Computed values

Within r²SCAN + T-matrix and Boltzmann transport, an iron-for-gallium substitution in rhombohedral GaInZnO4 (R3m, #160) (ordered structure, charge state +1, 4 unpaired electrons, phonon-carrier scattering neglected, defect concentration 1×10²⁰ cm⁻³, T = 300 K, RTA) (remark: this method missed its lab check on dopants that give free carriers; the defect's scattering is probably a little low; leaves out scattering by the defect's spin or reorientation; the change in the bonds probably reaches beyond the atoms calculated; the real, disordered material conducts heat much less well) is found to have a phonon mean free path (below which 50% of the heat is carried) of 170 nm.